Computed values

r2SCAN+rVV10 gives magnesium zirconium nitride (Mg2ZrN2) (P-3m1, #164) a magnetic moment per atom of 0.00 μ_B/atom.

r2SCAN+rVV10 predicts that NbS2Br2 (C2/m, #12) has a magnetic moment per atom of 0.00 μ_B/atom.